Calculated properties

Within HSE06 on r2SCAN geometries, an O atom (bonded to 1 In and 3 Zn at 1.92 to 2.24 Å) in amorphous InGaZnO4 (defect-free, quenched sample 1) (remark: such values missed their lab check; a learned potential made the glass) is found to have an electric quadrupole coupling constant C_Q of the O-17 nucleus of -1.79 MHz.